Q: What does transition-state theory on PBEsol with r2SCAN+rVV10's prefactor give for a single Cu adatom at an A step (with a square microfacet), with Ta in every second site of its edge, of Cu(111) (remark: the same calculation in r2SCAN+rVV10 missed its lab check on barriers; the added element's arrangement is assumed)?
A: The k_edge per path for hopping along the step foot (T = 25 °C) is 1.6e+06 s⁻¹, the k_edge per path for hopping along the step foot (T = 100 °C) is 3e+07 s⁻¹, the k_edge per path for hopping along the step foot (T = 250 °C) is 8.5e+08 s⁻¹ and the k_edge per path for hopping along the step foot (T = 400 °C) is 5.5e+09 s⁻¹.

Q: What does transition-state theory on PBEsol with r2SCAN+rVV10's prefactor give for a single Ir adatom at a B step (with a triangular microfacet), with Si in every second site of its edge, of Ir(111) (remark: the same calculation in r2SCAN+rVV10 missed its lab check on barriers; the adatom is metastable, as it's lower once it enters or rearranges the surface; the added element's arrangement is assumed)?
A: The k_edge per path for hopping along the step foot (T = 25 °C) is 4.1e-11 s⁻¹, the k_edge per path for hopping along the step foot (T = 100 °C) is 1.6e-06 s⁻¹, the k_edge per path for hopping along the step foot (T = 250 °C) is 0.29 s⁻¹ and the k_edge per path for hopping along the step foot (T = 400 °C) is 230 s⁻¹.

Q: What does transition-state theory on RPBE with PBEsol's prefactor give for a single Ru adatom at an A step (with a square microfacet), with Al in every third site of its edge, of Ru(0001) (remark: the same calculation in r2SCAN+rVV10 missed its lab check on barriers; the added element's arrangement is assumed)?
A: The k_edge per path for hopping along the step foot (T = 25 °C) is 6.1e-10 s⁻¹, the k_edge per path for hopping along the step foot (T = 100 °C) is 1.6e-05 s⁻¹, the k_edge per path for hopping along the step foot (T = 250 °C) is 1.7 s⁻¹ and the k_edge per path for hopping along the step foot (T = 400 °C) is 1000 s⁻¹.

Q: What does transition-state theory on PBEsol give for a single Rh adatom at a step along the close-packed direction of Rh(100) (remark: the same calculation in r2SCAN+rVV10 missed its lab check on barriers)?
A: The k_edge per path for hopping along the step foot (T = 25 °C) is 0.12 s⁻¹, the k_edge per path for hopping along the step foot (T = 100 °C) is 65 s⁻¹, the k_edge per path for hopping along the step foot (T = 250 °C) is 86000 s⁻¹ and the k_edge per path for hopping along the step foot (T = 400 °C) is 4.6e+06 s⁻¹.